An Ir-on-Al substitution in Al₈SbAs₇ (F-43m, no. 216) (ordered alloy, 16e Wyckoff site, As3Sb1 coordination, average bond length 2.49 Å, chemical potentials of the pure elements) was studied in rev-vdW-DF2 with HSE06 band edges (remark: not checked against measurements), where its formation energy for EF in the middle of the band gap equals 2.59 eV and its defect charge state q (EF at midgap) equals 0.00 e.

Within rev-vdW-DF2 with HSE06 band edges, a Sb-on-P substitution in InAl₃P₄ (P-43m, no. 215) (chemically ordered alloy, elemental reservoirs (Δμi = 0 for all species)) (remark: not checked against measurements) is found to have a formation energy for EF in the middle of the band gap of 1.31 eV and a defect charge state q (EF at midgap) of 0.00 e.